Computed values

Na2MgGeO4 (Pc)
functional: HSE
calculated electronic band gap: 5.16 eV

tetragonal perovskite sodium metatantalate
functional: evGW0 from r2SCAN
minimum direct band gap (evGW0): 4.86 eV
experimental value: NaTaO3 (perovskite, Pnma): band gap 3.96 eV

cubic Laves phase Rh<sub>2</sub>La
functional: r²SCAN
net magnetic moment μ: 0.00 μB/atom

C15 Co<sub>2</sub>Y
functional: r2SCAN+DMFT at 600 K with a fixed double counting
smaller of the magnetic-ion shares of the valence and conduction band edge states in DMFT, taken as 0 when no gap exists or a wide band sets it: 0.00 %

Cu2MgSiTe3S (Cm)
functional: r2SCAN+rVV10
theoretical density: 4.97 g/cc
ΔE vs. competing phases: 88 meV atom⁻¹
atomization energy per atom: 3.59 eV atom⁻¹

ZrTi4Be5 (P4/mmm)
functional: r²SCAN
theoretical density: 4.13 g/cc
ΔE vs. competing phases: 44 meV atom⁻¹
atomization energy per atom: 4.49 eV atom⁻¹
density of states at the Fermi energy: 0.21 per eV per atom

BaSrO2 (R-3m)
functional: r2SCAN+rVV10
net magnetic moment μ: 0.00 μB/atom

alpha-diarsenic triselenide
functional: an optimally tuned hybrid (PBE-based)
optimally tuned short-range exact-exchange fraction: 25.2 %
⟨r²⟩ − ⟨r⟩² of the Wannier function used for tuning: 2.94 Å²

Sr6Y3Cu8FeO22 (P2/m)
functional: r2SCAN+U
G: 65 GPa
E: 169 GPa

SiClF3 (P21)
functional: evGW0
calculated electronic band gap: 11.48 eV

ordered Mg<sub>0.75</sub>Zn<sub>0.25</sub>O (Cm)
functional: HSE
calculated smallest direct band-gap energy E<sub>g</sub>,dir: 4.32 eV

V<sub>4</sub>NbTa<sub>3</sub>O<sub>20</sub> (Pm)
functional: derived from G₀W₀@HSE06
band gap increase from HSE06 to G0W0: 0.69 eV